- Mg3CdTe4 in P-43m, tin substitutional on tellurium (Sn_Te), ordered compound, μ_i set to the pure elements: rev-vdW-DF2 with HSE06 band edges (remark: not checked against measurements) midgap formation energy 3.34 eV, stable charge state q at midgap E_F 0.00 e
- wurtzite aluminum nitride, iridium substitutional on aluminum (Ir_Al), total magnetic moment 2 μB for q = 0 and 3 μB for q = -1: HSE06 (remark: such values missed their lab check) spectral width of the emission at T = 0 K (e⁻ capture, initial q = 0) 0.45 eV, luminescence band width at 0 K for capture of a hole by the defect with charge -1 0.43 eV
- AuAl2 in Fm-3m, free-standing 0.83 nm diameter [100] nanowire, 18 atoms per repeat, as Al12Au6: RPBE on rescaled r²SCAN geometries (remark: not checked against measurements) energy ΔE above the bulk crystalline phase (T = 0 K) 0.642 eV atom⁻¹, excess energy normalized by the nominal surface area at 0 K 1.15 J/m^2
- Ge(110) with a monolayer of H (one on each outermost Ge atom), etch step (*Ge)(*GeH)2Ge• + SF4(g) → (*Ge)(*GeH)2GeF + SF3(g) (the dangling bond taking F from SF4), cell area 1.36 nm²: HSE06-D3(BJ)//r²SCAN+rVV10 (remark: not checked against measurements; a structure isn't fully relaxed; its electronic state is in doubt) desorption energy of the gas-phase product 0.25 eV
- product complex of the gas-phase protolysis Rh(CH2CHCHCH2)Cp + CH3CH2OH → Rh(CH2CHCHCH2)(CH3CH2O) + CpH, calculated as a singlet: ωB97X-D3(BJ) hydrogen–carbon distance for the bond that the reaction forms 1.11 Å, H-C Mayer bond order (bond formed by the reaction) 0.91
- reaction Sc(Me-amd)Cp2(g) + 15/8 SiH2Cl2(g) → ScSi(s) + 5/2 CpH(g) + 7/8 SiHCl3(g) + 3/2 HCN(g) + 17/8 H2(g) + 1/4 N2(g) + 9/8 HCl(g), Me-amd: N,N'-dimethylacetamidinate: optB88-vdW//rev-vdW-DF2 (remark: this method missed its lab check, putting depositions too far uphill) reaction energy from total electronic energies 6.88 eV, free energy of reaction, ΔG_r, at 200 °C and a partial pressure of 1 bar for each gas 2.73 eV, free energy of reaction, ΔG_r, at 300 °C and a partial pressure of 1 bar for each gas 1.99 eV, free energy of reaction, ΔG_r, at 400 °C and a partial pressure of 1 bar for each gas 1.25 eV
- a-GaZnO (Ga:Zn = 1:1), Zn atom (bonded to 5 O at 1.97 to 2.22 Å), sample 4, generated by quenching, no defect introduced: LAK on r²SCAN geometries (remark: such values missed their lab check; a learned potential made the glass) electric quadrupole interaction constant C_Q(⁶⁷Zn) -14.3 MHz
- gas-phase oxidative addition Rh(MeCp) + GeH4 → RhH(GeH3)(MeCp): PW6B95-D3(BJ) on a saddle from the learned potential OrbMol-v2 (remark: not checked against measurements; DFT didn't confirm this saddle) ZPE-uncorrected energy of TS 2 of 2 relative to separated reactants, triplet path -102.8 kJ mol⁻¹
- N-decorated O vacancy near the interface of amorphous Al2O3 on amorphous InGaZn4O7, a-InGaZn4O7 side of interface 1, d = 2.2 Å: HISS (remark: one site in one model; shallow levels aren't counted; the defect moves or rebonds away from this site; includes a wider rearrangement of the stack; a more oxidized form may be more stable) stable charge state at the VBM of amorphous InGaZn4O7 5 e
- a-InGaZnO (In:Ga:Zn = 1:1:2), O atom (bonded to 1 In, 2 Ga and 1 Zn; 3.21 Å from the defect) at an O vacancy (charge 0; the missing O was bonded to 1 In and 2 Zn; nearest metals Zn at 1.6 Å, Zn at 1.6 Å, In at 2.1 Å, Zn at 2.8 Å and In at 3.0 Å): r2SCAN (remark: such values missed their lab check; a learned potential made the glass) electric quadrupole coupling constant C_Q of the O-17 nucleus 1.99 MHz, EFG asymmetry parameter η 0.43
- HfCp(NMe2)3 adsorbed on bare C54-TiSi2(001), molecular adsorbate, areal density 0.64 nm⁻²: r²SCAN+rVV10 (remark: partly dissociated, with a bond stretched by over 18%; the thin slab distorts; the surface is metastable, as it has a lower form; at best metastable, as a reacted form is lower in r2SCAN+rVV10) distortion energy of the surface on adsorption 1.33 eV, distortion energy of the adsorbate, E_dist,ads 5.00 eV, interaction energy of the deformed adsorbate and surface -8.48 eV
- N-doped Si3Ge (P-4m2, 0.521% of Si sites substituted, 1.9×10²⁰ cm⁻³), ordered alloy, neutral dopants in periodic images, 4 Si neighbours, cell of undoped host at r2SCAN, C_s, no SOC: r2SCAN (remark: not checked against measurements; one dopant per cell can't show mixed charge states) number of mobile carriers per dopant in the bands of the host 0.00
- wurtzite gallium nitride in P6_3mc, complex formed by a calcium substitutional on gallium and a silicon substitutional on gallium (Ca_Ga–Si_Ga), charge +1, spin 1/2, about C1 symmetry, nucleus: Si with 4 N at 1.73 to 1.80 Å, part of the defect, 5.36 Å from the atom with the most spin: r²SCAN on HSE06 geometries (remark: the isotropic part lacks core polarization) A_iso(²⁹Si) 0.42 MHz, ²⁹Si anisotropic HFCC A_aniso (A∥ = A_iso + 2A_aniso) -0.10 MHz
- α-cristobalite SiO2(101) with 4.9 single silanols per nm², C atom (in C4H12N2Sb; bonded to 3 H and N; one of 4 alike) of the adsorbed product of the step O-H* + Sb(NMe2)3 → O-Sb(NMe2)2* + HNMe2, coverage 0.61 per nm²: PBEsol ΔSCF on r²SCAN+rVV10 geometries (remark: its lab check passed, but had no case like this; the product may have lower forms; less sure, as electrons probably drifted into a level that the hole pulls down) C 1s core-level binding energy (CLBE, from the surface's pre-adsorption vacuum level, aligned to one measured peak) 291.11 eV
- gaseous MnCp(CO)(NCMe)⁻, quartet, rearranged, anion of: (acetonitrile)(carbonyl)(cyclopentadienyl)manganese: PBE0-D3(BJ)//ωB97X-D3(BJ) (remark: a ground state's spin is unsure) relative electronic energy of the doublet state (quartet = 0) 0.29 eV
- non-crystalline Ta2O5 carrying 4.7 OH per nm² of surface, reacted HBr (split into Br (on Ta) and H (on O)), coverage = 0.79/nm2: r²SCAN on r²SCAN+rVV10 geometries (remark: one small patch, and a learned potential made the glass; the surface is metastable, as it has a lower form; other products may be lower) vacuum level with the adsorbate relative to that of the adsorbate-free surface 0.51 eV
- monoclinic hafnium oxide in P2_1/c, complex formed by a niobium substitutional on hafnium and a strontium substitutional on hafnium (Nb_Hf–Sr_Hf), charge 0, spin 1/2, about C1 symmetry, nucleus: Hf with 7 O at 1.97 to 2.41 Å, 2.09 Å from the atom with the most spin: HSE06 (remark: this charge is never the stable one; the isotropic part lacks core polarization) ¹⁷⁷Hf HFC principal value A_ii (lowest in magnitude) -22.4 MHz, hafnium-177 hyperfine interaction tensor eigenvalue with the middle absolute value -24.1 MHz, ¹⁷⁷Hf HFC principal value A_ii (greatest in magnitude) -26.3 MHz
- P-substituted ZnSe (F-43m, 1.56% P occupancy on the Se site, 3.4×10²⁰ cm⁻³), regularly spaced neutral dopants, constrained to the pristine r2SCAN cell, no SO coupling: TASK on r²SCAN geometries (remark: not checked against measurements) number of valence-band holes per acceptor 1
- ZnSnO3 (amorphous), reaction Zn-O + H2O → Zn-OH + H-O of one molecule with one Zn-O bond, at one 1.98 Å bond picked for a low product, with the attacked Zn bonded to 5 O, and the leaving O to 2 Zn and 2 Sn at angles of 94°, 102° and 108° to the bond: PBE0-D3(BJ) on r²SCAN+rVV10 geometries (remark: barely checked against measurements; a learned potential made the glass; other bonds change too; probably about 0.2 eV too low, to judge by coupled cluster on molecules; the search is unsure in glasses with a metal; includes the molecule's move from another atom, where it may react more easily; the attacked bond doesn't fully break) E_TS − E(lowest state of the molecule beside the bond) 1.73 eV
- Pt2Si in I4/mmm, free-standing 0.65 nm diameter [110] nanowire, 12 atoms per repeat, as Pt8Si4: PBEsol on rescaled r²SCAN geometries (remark: partly reconstructed from the ideal cut) broadened density of states at the Fermi level (E_F in the band gap) 0.261 states/(eV atom)
- decomposition of HCl* to Cl* and H* on the (011) surface of PtSi indexed with b < a < c, Si-terminated and precovered with 7.6 Pt per nm², supercell area of 1.58 nm²: optB88-vdW//rev-vdW-DF2 (remark: the same calculation in rev-vdW-DF2 missed its lab check on clean surfaces' barriers; an adsorbed state may be short-lived; the layer has a lower arrangement that the search missed; the saddle has no imaginary mode on a rigid slab) activation energy from the adsorbed reactant 0.00 eV
- hexagonal lanthanum oxide, interstitial aluminum atom (Al_i): r²SCAN with HSE06 band edges (remark: r2SCAN misplaces the host's 4f levels; a lower state may be missing; a charge may not be stable; the host's gap may be too narrow; the carriers probably lie mostly on the host's atoms) (0/+1) donor level above the valence band 4.69 eV, (0/+1) donor level below the conduction band 0.59 eV, (−1/0) acceptor level above the valence band 4.82 eV, (−1/0) acceptor level below the conduction band 0.47 eV
- InN (0001) face covered with adsorbed hydrogen, reaction H* + H* → H2(g) (recombinative desorption) at two neighbouring top atoms (In-H and In-H), 75% H coverage of the top-layer atoms, lateral cell area 1.30 nm²: HSE06-D3(BJ)//r²SCAN+rVV10 (remark: not checked against measurements) E_rxn to fully separated products 0.94 eV
- fluorinated anatase TiO2(101), with 5.2 terminal F and 5.2 bridging F per nm², C atom (bonded to H and 2 O) of intact adsorbed HCOOH, coverage = 0.86/nm2: r²SCAN on r²SCAN+rVV10 geometries C Bader charge (ground state) 1.69 e
- hydrogenated amorphous carbon (a-C:H) with 36% H (modelled as C96H54), reaction C=C + NH3 → C(NH2)-CH of one molecule with one C=C bond, at one 1.36 Å bond picked for a low transition state, with the attacked C bonded to 3 C, and the double bond's other C to 3 C at angles of 117° and 124° to the bond: rev-vdW-DF2 on r²SCAN+rVV10 geometries (remark: barely checked against measurements; the glass is a bond-switching model; probably about 0.2 eV too low, to judge by coupled cluster on molecules) barrier height ΔE‡ relative to the infinitely separated molecule and glass 1.66 eV, E_TS − E(lowest state of the molecule beside the bond) 1.02 eV
- third activated complex of the reaction in which H3PO4 splits the zirconium–oxygen bond of Zr(OH)3-OZr(OH)3 (a cluster mimicking ZrO2) in aqueous solution, no further explicit waters, etchant at 1 mol/L, a path on which the metal first binds the new group; at this point: H transfer: ωB97M-V/SMD//B3LYP-D4 WBI(Zr–O_leaving) 0.54, intrinsic atomic orbital partial charge on the central zirconium atom 1.83 e, partial charge on the leaving oxygen from intrinsic atomic orbital analysis -0.82 e
- N2O adsorbed on Ir(111) precovered with 2.5 Me-amd per nm², 1.61 nm² cell, Me-amd: N,N'-dimethylacetamidinate: rev-vdW-DF2 shortest adsorbate-to-substrate N–Ir bond distance 2.01 Å, shortest adsorbate-to-substrate O–Ir bond distance 2.06 Å, r(N–N) within the adsorbate 1.22 Å, d_N–O of the adsorbed species 1.38 Å
- a-Ga2O3, Ga atom (bonded to 4 O; 2.97 Å from the defect) at an O vacancy (charge 0; the missing O was bonded to 3 Ga; nearest metals Ga at 2.1 Å, Ga at 2.1 Å, Ga at 2.3 Å, Ga at 3.0 Å and Ga at 3.2 Å): r2SCAN (remark: not checked against measurements; a learned potential made the glass; with the core hole its sign may differ) initial-state Ga 1s binding energy relative to the average for gallium in the defect-free film 0.27 eV, Ga 1s binding energy shift without final-state effects, relative to the same atom in the absence of the defect -0.21 eV
- tantalum nitride (TaN) in P-6m2, V_Ta–I complex, I with 6 N and 8 Ta neighbors: r2SCAN closest I-N contact 2.42 Å, closest I-Ta contact 2.88 Å, off-centre distance of iodine from the closest ideal tantalum site (vacated) 0.00 Å
- vacuum-separated Hf0.5Zr0.5O2 (100) slab containing 6 cation planes and constructed from the non-centrosymmetric orthorhombic structure (space group Pca2_1), P ∥ c, alternating Hf/Zr planes, 1×2 supercell, unpassivated, 2 Sm_Hf + 1 V_O per 51 Å² cell, dopants in the topmost cation layer of the face with the lower pre-doping vacuum level: PBEsol on r²SCAN+rVV10 geometries (remark: the same calculation in r2SCAN+rVV10 missed its lab check; the doped film is only metastable; the doped film is only metastable with the dopants in the middle; includes a rearrangement of a face with the dopants in the middle) E_seg (vs. film center, < 0 favorable) -0.667 eV per Sm
- SiHMe3 adsorbed on bare Cu2O(111), coverage 0.81 per nm², reacted: split into SiC3H9 (on O) and OH (with O from the surface, unbound), 1 Si-H bond opened: RPBE-D3//r²SCAN+rVV10 (remark: not checked against measurements; other products may be lower) reactive adsorption energy from the gas (negative if exothermic) -2.66 eV
- cubic gallium arsenide, complex formed by an oxygen substitutional on arsenic and a silicon substitutional on arsenic (O_As–Si_As), Cs geometry, charge q = 0: r2SCAN mean O–Ga distance over 3 neighbors of the defect O atom in a 64-site cell with one k-point 2.026 Å, mean Si–Ga distance over 4 neighbors of the defect Si atom in a 64-site cell with one k-point 2.370 Å, net integrated spin magnetization 0 μ_B